hydroxylated monoclinic ZrO2(-111) surface (4.5 bridging OH/nm²), surface O atom (bonded to H and Zr, and to Sn of the adsorbate; accepting an H bond from O; 0.4 Å above the adsorbate-free surface's top heavy atom) beside intact adsorbed Sn(NMe2)4, adsorbed at a surface density of 0.75 × 10¹⁴ per cm² / PBEsol ΔSCF on r2SCAN+rVV10 geometries (remark: its lab check passed, but had no case like this; a bond of the surface opens) / EB(O 1s) (adsorbate-free surface E_vac = 0, calibrated to one experimental line): 536.12 eV / ΔEB(O 1s) relative to the substrate line: 1.29 eV